{"compound": "CaPd7Sb2", "space_group": "No. 139", "method": "r2SCAN", "ΔEf [eV per atom]": -0.5}
{"compound": "BaCuLaSe3", "space_group": "No. 62", "method": "r2SCAN+rVV10", "ΔEf [eV per atom]": -1.9}
{"compound": "YAg2F6", "space_group": "C2/m", "method": "r2SCAN", "ΔEf [eV per atom]": -2.6}
{"compound": "AgInSe2 (silver indium diselenide)", "space_group": "No. 156", "method": "r2SCAN+rVV10", "ΔEf [eV per atom]": -0.4, "measured": "AgInSe2 (I-42d): formation enthalpy = -0.6265 eV/atom"}
{"compound": "C11H9N3O", "space_group": "No. 2", "method": "r2SCAN+rVV10", "ΔEf [eV per atom]": -0.1}
{"compound": "Br6CaSr2", "space_group": "No. 136", "method": "r2SCAN+rVV10", "ΔEf [eV per atom]": -2.3}
{"compound": "C19H12ClF3O3", "space_group": "No. 2", "method": "r2SCAN+rVV10", "ΔEf [eV per atom]": -0.3}
{"compound": "As4Ni3PdTiZr2", "space_group": "No. 6", "method": "r2SCAN", "ΔEf [eV per atom]": -0.8}
{"compound": "Cl2CsIn", "space_group": "No. 12", "method": "r2SCAN+rVV10", "ΔEf [eV per atom]": -1.6}
{"compound": "C16H12B2Mn2O6", "space_group": "P21/c", "method": "r2SCAN+rVV10", "ΔEf [eV per atom]": -0.3}
{"compound": "MgNi2Ti2", "space_group": "No. 127", "method": "r2SCAN", "ΔEf [eV per atom]": -0.3}
{"compound": "Ba3In2Pd4Zn2", "space_group": "No. 164", "method": "r2SCAN", "ΔEf [eV per atom]": -0.5}